MnFe2Ni3 in P2/m, no. 10, (001) plane strained biaxially by -2.25% by WC => density of states within about 0.2 eV of the Fermi level 1.025 states/eV per atom, spin polarisation near the Fermi level 29.08 %, largest spin moment on one atom 2.321 μB
Sr2RuNbO6 in P4/mmm, no. 123, under an applied pressure of 3 GPa by PBEsol (remark: doubtful) => density of states within about 0.2 eV of the Fermi level 0.277 states/eV per atom, spin polarisation near the Fermi level -2.66 %, largest spin moment on one atom 0.414 μB
Au by TPSS => density of states within about 0.2 eV of the Fermi level 0.283 states/eV per atom, mean Fermi velocity 13.52 10⁵ m/s, shear modulus (Hill average) 27.20 GPa, Young's modulus (Hill average) 77.62 GPa, elastic constant C11 196.6 GPa, elastic constant C12 167.4 GPa; vs experiment: shear modulus = 27 GPa (approximate value), Young's modulus = 80 GPa (fcc, 293 K), C11 = 189 GPa (fcc), C12 = 163.8 GPa (single crystal)
YBaCuFeO5 in P4mm, no. 99 by PBEsol => density of states within about 0.2 eV of the Fermi level 0.248 states/eV per atom, spin polarisation near the Fermi level -10.72 %, largest spin moment on one atom 3.464 μB
TaNb2CN2 in Imm2, +2% biaxial strain in the (010) plane by r²SCAN => density of states within about 0.2 eV of the Fermi level 0.268 states/eV per atom
Zr2CoNiIn in Cmmm, no. 65, (001) plane strained biaxially by -0.75% by PBEsol => density of states within about 0.2 eV of the Fermi level 0.745 states/eV per atom, energy relative to the unstrained cell 1.324 meV/atom, mean in-plane stress, positive in tension -1.498 GPa
WGeSi in I4mm, no. 107, under an applied pressure of 12 GPa by PBEsol+SOC => density of states within about 0.2 eV of the Fermi level 0.126 states/eV per atom
Li3Pb in Fm-3m, no. 225, in the Li3Au lattice by revTPSS => density of states within about 0.2 eV of the Fermi level 0.266 states/eV per atom, mean Fermi velocity 9.490 10⁵ m/s